DFT results

At the PBEsol level, CrFe₂Ni₅ in I4/mmm, no. 139 (biaxial ε_∥ = -1%, (001) plane) (remark: doubtful) shows a calculated band gap of 0.00 eV.